* (001)-oriented VMo2 surface [I4/mmm, #139], t_film = 13.8 Å: GGA-PBEsol specific surface energy 3.87 J/m^2
* Au5Ag6Sn [Immm], (001) surface, 18.4 Å film: PET-MAD-S 1.6 (machine-learned potential) specific surface energy 1.06 J/m^2